Computed values

The reaction O-H* + Hf(NEtMe)4 → O-Hf(NEtMe)3* + HNEtMe (Hf(NEtMe)4 = tetrakis(ethylmethylamido)hafnium) on hydroxyl-covered (1̄11) face of monoclinic-phase HfO₂ with 2.3 singly coordinated and 2.3 bridging OH species per nm² (A = 1.31 nm² per cell) was studied in ωB97M-V//r²SCAN+rVV10 (remark: not checked against measurements), where its energy change of reaction from isolated reactants to adsorbed products equals -3.59 eV, its reaction energy to the fully separated products, referenced to the separated reactants equals -2.93 eV, its overall energy change from isolated reactants to isolated products (with annealing of the surface) equals -3.21 eV and its energy of desorption of the volatile product equals 0.66 eV. The reaction HfCl4 → HfCl3* + Cl* at a full inhibitor layer of butanethiol (bound by BuSH → C4H9S* + ½ H2; 5.0 per nm²), less one molecule per cell, on Mo(110) with a (2×1) overlayer of 0.5 ML O in threefold hollow sites (A = 1.82 nm² per cell) was studied in optB88-vdW//r²SCAN+rVV10 (remark: not checked against measurements; the inhibitors move aside, over an unknown barrier; the reference layer relaxed to a lower form), where its energy change of reaction from isolated reactants to adsorbed products equals -0.84 eV. Within ωB97M-V//r²SCAN+rVV10, the reaction CCTBA → Co2(CO)5(C6H10)* + CO (CCTBA = dicobalt hexacarbonyl tert-butylacetylene) at a full inhibitor layer of (dimethylamino)trimethylsilane (bound by SiMe3(NMe2) + H* → SiC3H9* + C2H7N; 2.8 per nm²), less one molecule per cell, on amorphous SiO2 with 4.1 OH per nm² (1.45 nm² cell) (remark: not checked against measurements; its electronic state is in doubt; one patch of a glass that a learned potential made; the slab has a lower form) is found to have an energy change of reaction from isolated reactants to adsorbed products of 0.28 eV and a reaction energy to the fully separated products, referenced to the separated reactants of 0.41 eV. Within rev-vdW-DF2//r²SCAN+rVV10, the reaction Si-H* + RuCp2 → Si-Ru(C5H5)* + CpH (with further changes of bonds; RuCp2 = bis(cyclopentadienyl)ruthenium) on Si₀.₅Ge₀.₅(100)-(2×1) with the dangling bond of each dimer atom saturated by one H (A = 1.22 nm² per cell) (remark: not checked against measurements; one random arrangement of the alloy; the gaseous product is hardly bound there) is found to have an energy change of reaction from isolated reactants to adsorbed products of 1.00 eV. Within rev-vdW-DF2//r²SCAN+rVV10, the reaction MoO2Cl2 → MoO2Cl* + Cl* at a full inhibitor layer of bis(dimethylamino)dimethylsilane (bound by SiMe2(NMe2)2 → SiC4H12N* + C2H6N*; 1.3 per nm²), less one molecule per cell, on clean (001) surface of C54-type TiSi₂ (A = 1.57 nm² per cell) (remark: not checked against measurements; its electronic state is in doubt; other bonds change too; the slab has a lower form) is found to have an energy change of reaction from isolated reactants to adsorbed products of -6.04 eV. The reaction SiMe2Cl2 → SiMe2Cl* + Cl* (SiMe2Cl2 = dichlorodimethylsilane) on bare Cu(111) (0.88 nm² cell) was studied in r²SCAN+rVV10 (remark: not checked against measurements), where its energy change of reaction from isolated reactants to adsorbed products equals -1.17 eV. The reaction [C6H5N]H* + MoO2Cl2 → [C6H5N]MoO2Cl* + HCl at a full inhibitor layer of aniline (bound by aniline → C6H6N* + ½ H2; 3.9 per nm²) on uncovered cubic TaN(100) in a distorted form (A = 1.54 nm² per cell) was studied in r²SCAN+rVV10 (remark: not checked against measurements; its electronic state is in doubt; the ideal slab's distortion is peculiar to this cell), where its energy change of reaction from isolated reactants to adsorbed products equals -0.59 eV and its reaction energy to the fully separated products, referenced to the separated reactants equals -0.45 eV. The reaction Ru(EtCp)* + H2 → RuH(EtCp)* + H* (with that H on an atom that held the fragment) on amorphous MoO3 with 4.1 OH per nm² (a model of molybdenum's native oxide), carrying the product of O-H* + Ru(EtCp)(dmpd) → O-Ru(EtCp)* + Hdmpd (A = 1.46 nm² per cell) was studied in optB88-vdW//r²SCAN+rVV10 (remark: not checked against measurements; one patch of a glass that a learned potential made; the precursor's own reaction is doubtful), where its energy change of reaction from isolated reactants to adsorbed products equals -0.18 eV. The reaction C3H9Si* + H2O → C3H10OSi + H* at a full inhibitor layer of (dimethylamino)trimethylsilane (bound by SiMe3(NMe2) + H* → SiC3H9* + C2H7N; 2.5 per nm²) on disordered RuO₂ layer on Ru(0001), with 3.8 OH per nm² (a model of ruthenium's native oxide) (A = 1.57 nm² per cell) was studied in rev-vdW-DF2//r²SCAN+rVV10 (remark: r2SCAN+rVV10 missed its lab check on layers' densities and losses; its electronic state is in doubt; one patch of a glass that a learned potential made), where its energy change of reaction from isolated reactants to adsorbed products equals -0.08 eV, its reaction energy to the fully separated products, referenced to the separated reactants equals 0.57 eV and its energy of desorption of the volatile product equals 0.66 eV. The reaction Si-H* + HfCl4 → Si-HfCl3* + HCl on (NH₂ + H)/Si(100)-(2×1) (1 NH₂ and 1 H per dimer, all NH₂ on the same side of the row) (A = 1.18 nm² per cell) was studied in optB88-vdW//r²SCAN+rVV10 (remark: not checked against measurements), where its energy change of reaction from isolated reactants to adsorbed products equals 0.35 eV, its reaction energy to the fully separated products, referenced to the separated reactants equals 0.75 eV, its overall energy change from isolated reactants to isolated products (with annealing of the surface) equals 0.59 eV and its energy of desorption of the volatile product equals 0.40 eV. Within ωB97M-V//r²SCAN+rVV10, the reaction [C9H21NO3Si]H* + HfCl4 → [C9H21NO3Si]HfCl3* + HCl at a full inhibitor layer of (3-aminopropyl)triethoxysilane (bound by APTES → SiC9H22NO3* + H*; 1.7 per nm²) on NH₂/NH-terminated amorphous Si₃N₄ (4.3 NH₂/nm², 4.3 NH/nm²) (A = 1.16 nm² per cell) (remark: not checked against measurements; its edge-sharing tetrahedra may be unusually reactive; one patch of a glass that a learned potential made; the reference layer relaxed to a lower form; the slab has a lower form) is found to have a reaction energy to the fully separated products, referenced to the separated reactants of 0.07 eV. Within optB88-vdW//r²SCAN+rVV10, the reaction RuO4 → RuO3* + O* at a full inhibitor layer of 1-hexyne (bound by BuCCH → C6H9* + ½ H2; 5.6 per nm²), less one molecule per cell, on bare TiN(100) slab (A = 1.78 nm² per cell) (remark: not checked against measurements; a surface atom is drawn up, over an unknown barrier; its electronic state is in doubt; other bonds change too; the inhibitors move aside, over an unknown barrier) is found to have an energy change of reaction from isolated reactants to adsorbed products of -5.69 eV.